First-principles data

r2SCAN run on CuPd4Y2P3 in P-4m2 finished: 4d orbital population per Y atom (occupied states) = 2.1, yttrium 4d band centre (filled states only, Fermi level at zero) = -2.91 eV, 4d orbital population per Pd atom (occupied states) = 9.2, palladium 4d band centre (filled states only, Fermi level at zero) = -3.98 eV, 3d orbital population per Cu atom (occupied states) = 9.8, copper 3d band centre (filled states only, Fermi level at zero) = -2.83 eV
r2SCAN run on Ni10ScSr in Pmmm finished: 3d orbital population per Sc atom (occupied states) = 1.8, scandium 3d band centre (filled states only, Fermi level at zero) = -2.52 eV, 3d orbital population per Ni atom (occupied states) = 8.9, nickel 3d band centre (filled states only, Fermi level at zero) = -1.94 eV
r2SCAN+U+rVV10 run on MnF5 in P21 finished: 3d orbital population per Mn atom (occupied states) = 4.5, centre of gravity of the occupied Mn 3d states with respect to the top of the valence band = -4.12 eV, 2p orbital population per F atom (occupied states) = 5.4, centre of gravity of the occupied F 2p states with respect to the top of the valence band = -2.27 eV
r2SCAN+rVV10 run on PdBa3As in P21/c finished: 5p orbital population per Ba atom (occupied states) = 6.0, barium 5p band centre (filled states only, Fermi level at zero) = -14.14 eV, 4d orbital population per Pd atom (occupied states) = 9.7, palladium 4d band centre (filled states only, Fermi level at zero) = -2.71 eV, 4s orbital population per As atom (occupied states) = 1.8, arsenic 4s band centre (filled states only, Fermi level at zero) = -9.82 eV
r2SCAN+rVV10 run on ScBi2Na3Te6 in C2/m finished: 6s orbital population per Bi atom (occupied states) = 2.0, centre of gravity of the occupied Bi 6s states with respect to the top of the valence band = -10.46 eV, 6p orbital population per Bi atom (occupied states) = 2.5, 3d orbital population per Sc atom (occupied states) = 1.6, centre of gravity of the occupied Sc 3d states with respect to the top of the valence band = -1.83 eV, 5s orbital population per Te atom (occupied states) = 1.8
r2SCAN run on Sn2LaBa3O9 in P-3m1 finished: 5p orbital population per Ba atom (occupied states) = 5.9, barium 5p band centre (filled states only, Fermi level at zero) = -10.88 eV, 5d orbital population per La atom (occupied states) = 1.4, lanthanum 5d band centre (filled states only, Fermi level at zero) = -2.14 eV, 4f orbital population per La atom (occupied states) = 0.3, lanthanum 4f band centre (filled states only, Fermi level at zero) = -1.07 eV
r2SCAN run on ordered Mg1.5Zn0.5Ga in Cmmm finished: 3d orbital population per Zn atom (occupied states) = 10, zinc 3d band centre (filled states only, Fermi level at zero) = -7.62 eV, 4s orbital population per Ga atom (occupied states) = 1.6, gallium 4s band centre (filled states only, Fermi level at zero) = -6.10 eV, 4p orbital population per Ga atom (occupied states) = 3.1, gallium 4p band centre (filled states only, Fermi level at zero) = -2.96 eV
r2SCAN+rVV10 run on ordered Mg0.25Cd0.25Zn0.5Te in I-42m finished: 5p orbital population per Te atom (occupied states) = 5.1, centre of gravity of the occupied Te 5p states with respect to the top of the valence band = -2.06 eV
r2SCAN run on Hf2ON2 in P1 finished: 5d orbital population per Hf atom (occupied states) = 1.9, centre of gravity of the occupied Hf 5d states with respect to the top of the valence band = -3.52 eV, 2p orbital population per O atom (occupied states) = 4.9, centre of gravity of the occupied O 2p states with respect to the top of the valence band = -4.44 eV, 2p orbital population per N atom (occupied states) = 4.2, centre of gravity of the occupied N 2p states with respect to the top of the valence band = -2.34 eV
r2SCAN run on Sc2GeAs in Cmcm finished: 3d orbital population per Sc atom (occupied states) = 1.9, scandium 3d band centre (filled states only, Fermi level at zero) = -2.24 eV, 4s orbital population per Ge atom (occupied states) = 1.4, germanium 4s band centre (filled states only, Fermi level at zero) = -8.85 eV, 4p orbital population per Ge atom (occupied states) = 3.1, germanium 4p band centre (filled states only, Fermi level at zero) = -2.93 eV
r2SCAN run on Nb2W3B2 in C2/m finished: 4d orbital population per Nb atom (occupied states) = 4.1, niobium 4d band centre (filled states only, Fermi level at zero) = -2.79 eV, 5d orbital population per W atom (occupied states) = 4.9, tungsten 5d band centre (filled states only, Fermi level at zero) = -3.06 eV, 2p orbital population per B atom (occupied states) = 2.6, boron 2p band centre (filled states only, Fermi level at zero) = -4.20 eV
r2SCAN+rVV10 run on NpU3Rb3S8 in R-3m finished: 5f orbital population per Np atom (occupied states) = 4.1, neptunium 5f band centre (filled states only, Fermi level at zero) = -1.15 eV, 3p orbital population per S atom (occupied states) = 4.7, sulfur 3p band centre (filled states only, Fermi level at zero) = -3.73 eV
r2SCAN run on UY3Li4S8 in R-3m finished: 4d orbital population per Y atom (occupied states) = 1.8, 6d orbital population per U atom (occupied states) = 2.1, 5f orbital population per U atom (occupied states) = 3.1, uranium 5f band centre (filled states only, Fermi level at zero) = -0.70 eV, 3p orbital population per S atom (occupied states) = 4.9, sulfur 3p band centre (filled states only, Fermi level at zero) = -4.04 eV
r2SCAN run on AgAs2 in P21/c finished: 4d orbital population per Ag atom (occupied states) = 9.8, centre of gravity of the occupied Ag 4d states with respect to the top of the valence band = -4.41 eV, 4s orbital population per As atom (occupied states) = 1.7, centre of gravity of the occupied As 4s states with respect to the top of the valence band = -11.20 eV, 4p orbital population per As atom (occupied states) = 3.5, centre of gravity of the occupied As 4p states with respect to the top of the valence band = -3.64 eV
r2SCAN run on V2TiB2 in P4/mbm finished: 3d orbital population per Ti atom (occupied states) = 2.9, titanium 3d band centre (filled states only, Fermi level at zero) = -1.60 eV, 3d orbital population per V atom (occupied states) = 3.9, vanadium 3d band centre (filled states only, Fermi level at zero) = -1.74 eV, 2p orbital population per B atom (occupied states) = 2.7, boron 2p band centre (filled states only, Fermi level at zero) = -3.31 eV
r2SCAN+rVV10 run on Sr6Bi3As in P21/c finished: 6s orbital population per Bi atom (occupied states) = 1.8, centre of gravity of the occupied Bi 6s states with respect to the top of the valence band = -9.52 eV, 6p orbital population per Bi atom (occupied states) = 4.9, centre of gravity of the occupied Bi 6p states with respect to the top of the valence band = -0.91 eV, 4s orbital population per As atom (occupied states) = 1.8, centre of gravity of the occupied As 4s states with respect to the top of the valence band = -9.32 eV
r2SCAN run on La3Mg2Pd3In in Amm2 finished: 5d orbital population per La atom (occupied states) = 2.3, lanthanum 5d band centre (filled states only, Fermi level at zero) = -1.98 eV, 4f orbital population per La atom (occupied states) = 0.2, lanthanum 4f band centre (filled states only, Fermi level at zero) = -1.74 eV, 4d orbital population per Pd atom (occupied states) = 9.3, palladium 4d band centre (filled states only, Fermi level at zero) = -3.27 eV
r2SCAN run on Nb6LaK2Cl18 in R-3 finished: 3p orbital population per K atom (occupied states) = 6.0, centre of gravity of the occupied K 3p states with respect to the top of the valence band = -15.20 eV, 5d orbital population per La atom (occupied states) = 1.5, 4f orbital population per La atom (occupied states) = 0.2, centre of gravity of the occupied La 4f states with respect to the top of the valence band = -4.23 eV, 4d orbital population per Nb atom (occupied states) = 3.7
r2SCAN+rVV10 run on C9H4Cl3IO in P-1 finished: 5p orbital population per I atom (occupied states) = 4.7, centre of gravity of the occupied I 5p states with respect to the top of the valence band = -2.34 eV, 3p orbital population per Cl atom (occupied states) = 5.0, centre of gravity of the occupied Cl 3p states with respect to the top of the valence band = -3.54 eV
r2SCAN run on RuMgP in Pnma finished: 4d orbital population per Ru atom (occupied states) = 7.6, ruthenium 4d band centre (filled states only, Fermi level at zero) = -2.94 eV, 3p orbital population per P atom (occupied states) = 3.8, phosphorus 3p band centre (filled states only, Fermi level at zero) = -5.08 eV
r2SCAN run on BiInCoLa4 in Cmcm finished: 5d orbital population per La atom (occupied states) = 2.1, lanthanum 5d band centre (filled states only, Fermi level at zero) = -1.70 eV, 4f orbital population per La atom (occupied states) = 0.2, lanthanum 4f band centre (filled states only, Fermi level at zero) = -1.29 eV, 3d orbital population per Co atom (occupied states) = 7.9, cobalt 3d band centre (filled states only, Fermi level at zero) = -2.03 eV
r2SCAN run on HfZrFeRu in F-43m finished: 5d orbital population per Hf atom (occupied states) = 3.0, hafnium 5d band centre (filled states only, Fermi level at zero) = -2.49 eV, 4d orbital population per Zr atom (occupied states) = 3.0, zirconium 4d band centre (filled states only, Fermi level at zero) = -2.53 eV, 3d orbital population per Fe atom (occupied states) = 6.9, iron 3d band centre (filled states only, Fermi level at zero) = -1.50 eV
r2SCAN run on Ag2BO2F in Cmcm finished: 2p orbital population per F atom (occupied states) = 5.5, centre of gravity of the occupied F 2p states with respect to the top of the valence band = -5.87 eV
r2SCAN run on La2AlN3 in C2/c finished: 5d orbital population per La atom (occupied states) = 1.4, centre of gravity of the occupied La 5d states with respect to the top of the valence band = -1.87 eV, 4f orbital population per La atom (occupied states) = 0.2, centre of gravity of the occupied La 4f states with respect to the top of the valence band = -1.11 eV, 3p orbital population per Al atom (occupied states) = 0.9, centre of gravity of the occupied Al 3p states with respect to the top of the valence band = -3.27 eV
r2SCAN run on In4MgLa5 in P4/mmm finished: 5d orbital population per La atom (occupied states) = 2.3, lanthanum 5d band centre (filled states only, Fermi level at zero) = -1.51 eV, 4f orbital population per La atom (occupied states) = 0.1, lanthanum 4f band centre (filled states only, Fermi level at zero) = -0.85 eV, 5s orbital population per In atom (occupied states) = 1.2, indium 5s band centre (filled states only, Fermi level at zero) = -5.32 eV
r2SCAN+rVV10 run on C26H37ClO6SSi in P1 finished: 2p orbital population per O atom (occupied states) = 4.6, centre of gravity of the occupied O 2p states with respect to the top of the valence band = -4.02 eV, 3p orbital population per S atom (occupied states) = 1.7, centre of gravity of the occupied S 3p states with respect to the top of the valence band = -7.46 eV, 3p orbital population per Cl atom (occupied states) = 5.0, centre of gravity of the occupied Cl 3p states with respect to the top of the valence band = -3.60 eV
r2SCAN run on Al5Mn2Ta in I4/mmm finished: 5d orbital population per Ta atom (occupied states) = 4.5, tantalum 5d band centre (filled states only, Fermi level at zero) = -2.75 eV, 3d orbital population per Mn atom (occupied states) = 5.9, manganese 3d band centre (filled states only, Fermi level at zero) = -2.39 eV, 3p orbital population per Al atom (occupied states) = 2.2, aluminum 3p band centre (filled states only, Fermi level at zero) = -4.24 eV
r2SCAN run on Al2Ga5V5 in C2/m finished: 3p orbital population per Al atom (occupied states) = 2.1, aluminum 3p band centre (filled states only, Fermi level at zero) = -4.45 eV
r2SCAN run on ZnRh5 in Cmmm finished: 4d orbital population per Rh atom (occupied states) = 8.2, rhodium 4d band centre (filled states only, Fermi level at zero) = -2.83 eV, 3d orbital population per Zn atom (occupied states) = 10, zinc 3d band centre (filled states only, Fermi level at zero) = -7.05 eV
r2SCAN run on CoNi4Rh2Ir in P2/m finished: 5d orbital population per Ir atom (occupied states) = 8.0, iridium 5d band centre (filled states only, Fermi level at zero) = -3.61 eV
r2SCAN+rVV10 run on USc2Cs2S6 in C2/m finished: 3p orbital population per S atom (occupied states) = 4.8, centre of gravity of the occupied S 3p states with respect to the top of the valence band = -2.85 eV
r2SCAN run on GaZnIrSc in F-43m finished: 4s orbital population per Ga atom (occupied states) = 1.2, gallium 4s band centre (filled states only, Fermi level at zero) = -7.23 eV, 4p orbital population per Ga atom (occupied states) = 2.7, gallium 4p band centre (filled states only, Fermi level at zero) = -3.36 eV